First-principles data

Task: estimate the r2SCAN+rVV10 result for an individual Cr atom on the (100) surface of W (remark: functionals disagree on its spin; the slab's magnetism may be an artefact).
Answer: shortest adatom–W bond length at the global-minimum site 2.62 Å, height above the topmost atom of the clean surface at the most stable adsorption site 1.44 Å, Bader charge q in the most favorable site 0.12 e and magnitude of the adatom's Hirshfeld magnetic moment (spin only) at the lowest-energy site 3.47 Bohr magnetons